Simulation summary

## free-standing rutile (P42/mnm) TiO2(001) slab with 10 cation layers, 2×2 cell, with 2 × (O replaced by 2 F) on each face per 84 Å² cell
PBEsol on r²SCAN+rVV10 geometries results
remark: not checked against measurements; these methods wrongly put other TiO2 phases below rutile
energy relative to the bulk rutile (P42/mnm) phase and free HF and H2O at 0 K: 137.5 meV per cation